a (110)-oriented A15 IrNb3 surface was studied in r2SCAN, where its work function equals 3.96 eV.
Within PBEsol+DMFT at 600 K, KCuPO4·H2O (P2_1/c, No. 14) is found to have a magnetic ions' share of the states at the poorer edge of that gap of 41 %.
C12TeF10 (P2_1, No. 4) was studied in r2SCAN+rVV10, where its magnetic moment equals 0.00 μB/atom.
the chromium titanium oxide CrTiO4 (P2_1/c, No. 14) (start: HSE06) was studied in DFT (HSE06), where its band gap of the HSE06 run from which G0W0 starts equals 1.08 eV.
Within r2SCAN, the nickel cadmium nitride Ni3CdN (Pm-3m, No. 221) is found to have a formation energy of -0.10 eV/atom.
CaB2C6 (P6/mmm, No. 191) was studied in r2SCAN, where its magnetic moment equals 0.00 μB/atom.
the manganese rhodium silicide MnRhSi (Pnma, No. 62) was studied in r2SCAN, where its shear modulus equals 77 GPa and its Young's modulus equals 197 GPa.
A (121) slab of YMoFe11 intermetallic (Imm2, No. 44) was studied in r2SCAN, where its surface energy equals 2.28 J/m2.
A (111) slab of calcium hafnium oxide Ca2HfO4 (Pbam, No. 55) was studied in r2SCAN, where its surface energy equals 1.20 J/m2.
A (10-11) slab of niobium chromium germanide NbCrGe (P-62m, No. 189) was studied in r2SCAN, where its surface energy equals 2.09 J/m2.
the mercury cadmium zinc telluride Hg2Cd2ZnTe5 (I-4m2, No. 119) was studied in G0W0 from r2SCAN, where its least direct gap by G0W0 from r2SCAN equals 0.89 eV and its excess of the least direct gap over the band gap by G0W0 from r2SCAN equals 0.00 eV.
Within r2SCAN, the calcium platinum germanide CaPtGe2 (Immm, No. 71) is found to have a formation energy of -0.79 eV/atom.
Within r2SCAN+rVV10, chalcopyrite AlCuSe2 is found to have a formation energy of -0.74 eV/atom.
Within r2SCAN, CuAl2S4 (Fd-3m) (remark: the magnetic order is undecided) is found to have a magnetic moment of 0.00 μB/atom.
Within r2SCAN+rVV10, the gallium bismuth antimonide Ga8Bi7Sb (F-43m, No. 216) is found to have a magnetic moment of 0.00 μB/atom.
the chromium oxide Cr8O21 (P-1, No. 2) was studied in HSE06, where its formation energy equals -1.49 eV/atom. When Cr8O21 (P-1) is measured, the formation enthalpy is -4677.7 kJ/mol, or -1.6718 eV/atom (298 K).
Within r2SCAN, CaTh4Pd15 intermetallic (P4/mmm, No. 123) is found to have a volume of 18.1 Å³/atom.
Within r2SCAN+U, BaMgCrF7 (P21/c) (remark: the magnetic order is undecided) is found to have a magnetic moment of 0.30 μB/atom.
a (110)-oriented Zn2GeS4 surface (I-4, No. 82) was studied in r2SCAN, where its surface energy equals 0.65 J/m2.
BiTl2SbTe4 (R-3m, No. 166) was studied in r2SCAN+rVV10, where its magnetic moment equals 0.00 μB/atom.
the bismuth indium oxide BiInO3 (Pna2_1, No. 33) was studied in HSE06, where its calculated band gap equals 4.18 eV.
Within r2SCAN+rVV10, SiPN3 (Pmn2_1, No. 31) is found to have a calculated band gap of 4.43 eV.
Within G0W0 from r2SCAN, LiInSe2 (R-3m) is found to have a least direct gap by G0W0 from r2SCAN of 2.27 eV and an excess of the least direct gap over the band gap by G0W0 from r2SCAN of 0.28 eV. Experiment gives LiInSe2 (Pna21) a band gap of 2.86 eV.
Within r2SCAN, SrMg4Au intermetallic (Pmma, No. 51) is found to have a density of 4.16 g/cm³, an energy above competing phases of 12 meV/atom, a cohesive energy of 2.34 eV/atom and a states at Fermi level of 0.44 per eV per atom.